## HfRuGe (P-62m), (11-21) surface, ending in 2 Ge over 2 Hf and, on the other side, ending in RuGe over Hf
DFT (r2SCAN) results
mean surface energy: 1.82 J/m²
mean tensile surface stress averaged over directions: 1.7 N/m

## AgCu2SbTe4 (I-42m), (112) surface, ending in 2 Te over 2 Te and AgCu2Sb and, on the other side, ending in AgCu2Sb over 2 Te
r2SCAN+rVV10 results
mean surface energy: 0.40 J/m²
mean tensile surface stress averaged over directions: 0.3 N/m

## (001)-oriented Zr3Cu4Si4 surface (Immm), terminated by half a layer of Zr over 2 Cu and, on the other side, terminated by half a layer of Zr over ZrSi2
DFT (r2SCAN) results
mean surface energy: 1.93 J/m²
mean tensile surface stress averaged over directions: 1.0 N/m

## (010)-oriented Li2In surface (Cmcm), terminated by half a layer of Li over Li and, on the other side, terminated by half a layer of Li over LiIn
DFT (r2SCAN) results
mean surface energy: 0.79 J/m²
mean tensile surface stress averaged over directions: 0.5 N/m

## (001)-oriented CuHg2GaTe4 surface (I-4), terminated by half a layer of CuHg over 2 Te
r2SCAN+rVV10 results
mean surface energy: 0.54 J/m²
mean tensile surface stress averaged over directions: 0.3 N/m

## monoclinic TaS3 (P21/m), (100) surface, ending in S over S, Ta, 2 S and S and, on the other side, ending in S over S, Ta, S, S, S, S and Ta
r2SCAN+rVV10 results
mean surface energy: 0.46 J/m²
mean tensile surface stress averaged over directions: 0.2 N/m

## (110)-oriented C-type thulia surface, terminated by Tm over 3 O and, on the other side, terminated by TmO2 over O, 2 Tm, O, TmO2, Tm, 3 O, 2 Tm, 3 O, Tm, TmO2, O, 2 Tm, O, TmO2, Tm and 3 O
DFT (r2SCAN) results
mean surface energy: 1.49 J/m²
filled surface states above valence top: 0.44 eV
empty surface states below conduction bottom: 0.75 eV
mean tensile surface stress averaged over directions: 0.3 N/m

## CaGa2S4 (Fddd), (010) surface, ending in S over 2 Ca and, on the other side, ending in S over Ga
DFT (r2SCAN) results
mean surface energy: 0.60 J/m²
filled surface states above valence top: 0.41 eV
empty surface states below conduction bottom: 0.14 eV
mean tensile surface stress averaged over directions: 0.0 N/m

## (10-10)-oriented Y10NiAl3 surface (P63/mmc), terminated by 2 Y over Y and, on the other side, terminated by Y over 2 Al
DFT (r2SCAN) results
mean surface energy: 1.13 J/m²
mean tensile surface stress averaged over directions: 1.3 N/m

## CsNiI3 (P63/mmc), (10-11) surface, ending in half a plane of I over Ni and, on the other side, ending in half a plane of I over CsI
r2SCAN+U+rVV10 results
mean surface energy: 0.25 J/m²
mean tensile surface stress averaged over directions: 0.2 N/m

## (001)-oriented Ba5Bi2P surface (C2/c), terminated by Ba over Ba and BaBi and, on the other side, terminated by Ba over BaBi
r2SCAN+rVV10 results
mean surface energy: 0.54 J/m²
mean tensile surface stress averaged over directions: 0.2 N/m

## (0001)-oriented Mg2Pd3Cu surface (P-3m1), terminated by Mg over Pd and, on the other side, terminated by Pd over Mg
DFT (r2SCAN) results
mean surface energy: 1.52 J/m²
mean tensile surface stress averaged over directions: 1.0 N/m